transition-state theory on rev-vdW-DF2//r2SCAN+rVV10 (no better than guessing on published processes) predicts that the initial uptake of tricarbonyl(trimethylenemethane)ruthenium after the inhibitor (dimethylamino)trimethylsilane (100 Pa; a layer with a one-molecule gap in each cell wherever it stays) on Si0.5Ge0.5(100)-(2×1), with one H on each dimer atom versus amorphous SiO2 with 4.1 OH per nm² (at 10 Pa precursor) (remark: this method missed its lab check on sticking probabilities; first steps on ideal surfaces, not a film's selectivity; one patch of a glass that a learned potential made; the limits are for a further step that takes 1 s or no time; the reference surface relaxed to a lower form; the slab has a lower form; this approach missed its lab check on selectivity; uptake on H-terminated SiGe is rough; uptake on SiO2 is rough) has a lower limit of log10 of the uptake-rate selectivity for H-terminated SiGe over SiO2 at 250 °C of 1.8 and an upper limit of log10 uptake-rate selectivity for H-terminated SiGe over SiO2 at 250 °C of 4.3.